DFT results

Crystal; Space group; System; Method; Remark; Result
monoclinic HfO2; P21/c; hydrogen–sulfur complex (H_i–S_O), O site, CN = 3 (Hf), d_avg = 2.08 Å, M = 0 μB (q = +3), 1 μB (q = +2); HSE06 hybrid DFT; "it has rearranged away from the named sites; one charge is never the lowest (negative U)"; "mass-weighted displacement ΔQ between the charge states (+3/+2) 3.93 amu^½ Å; largest displacement of an atom between the charge states (+3/+2) 0.45 Å"
4H-SiC; P63mc; germanium–aluminum complex (Ge_Si–Al_Si), Si(h)–Si(h) pair, M = 1 μB (q = 0), M = 0 μB (q = -1); DD-r2SCAN; the pair isn't bound at some charges; "mass-weighted displacement ΔQ between the charge states (0/-1) 0.48 amu^½ Å; largest displacement of an atom between the charge states (0/-1) 0.03 Å"
α-quartz SiO2; P3221; Zr on Si's site next to interstitial H, net spin 1 μB at charge 0 and 0 μB at charge -1, in a metastable form at charge 0; HISS; one charge is never the lowest (negative U); "mass-weighted displacement ΔQ between the charge states (0/-1) 4.36 amu^½ Å; largest displacement of an atom between the charge states (0/-1) 1.06 Å"
ordered Hf0.5Zr0.5O2; Pc; lanthanum substitutional on zirconium, N↑ − N↓ equivalent to 3 μB at q = +2 and 2 μB at q = +1; DD-r2SCAN; "the same atoms are lower as another defect; the spin is unsure"; "mass-weighted displacement ΔQ between the charge states (+2/+1) 3.46 amu^½ Å; largest displacement of an atom between the charge states (+2/+1) 0.17 Å"
α-Al2O3; -; interstitial platinum, N↑ − N↓ equivalent to 1 μB at q = +3 and 0 μB at q = +2; DD-r2SCAN; the same atoms are lower as another defect; "mass-weighted displacement ΔQ between the charge states (+3/+2) 2.07 amu^½ Å; largest displacement of an atom between the charge states (+3/+2) 0.20 Å"
beta-Si3N4; P63/m; Ge on Si's site next to Hf on Si's site, net spin 0 μB at charge 0 and 1 μB at charge -1; HSE06 hybrid DFT; "one charge is never the lowest (negative U); the pair isn't bound at some charges"; "mass-weighted displacement ΔQ between the charge states (0/-1) 2.34 amu^½ Å; largest displacement of an atom between the charge states (0/-1) 0.14 Å"
Si; -; carbon–zinc complex (C_i–Zn_Si), overall spin moment 0 μB when the defect charge is 0, 1 μB when it is -1, metastable arrangement when it is -1; HSE06 hybrid DFT; "it has rearranged away from the named sites; the same atoms are lower as another defect; one charge would lose its carrier to a band"; "mass-weighted displacement ΔQ between the charge states (0/-1) 2.81 amu^½ Å; largest displacement of an atom between the charge states (0/-1) 0.29 Å"
GaN; -; vacancy–arsenic complex (Vac_N–As_N), N↑ − N↓ equivalent to 1 μB at q = 0 and 0 μB at q = -1; HISS; -; "mass-weighted displacement ΔQ between the charge states (0/-1) 2.76 amu^½ Å; largest displacement of an atom between the charge states (0/-1) 0.18 Å"
monoclinic ZrO2; -; interstitial nitrogen, overall spin moment 0 μB when the defect charge is +1, 1 μB when it is 0, metastable arrangement when it is +1; HISS; one charge is never the lowest (negative U); "mass-weighted displacement ΔQ between the charge states (+1/0) 6.54 amu^½ Å; largest displacement of an atom between the charge states (+1/0) 0.98 Å"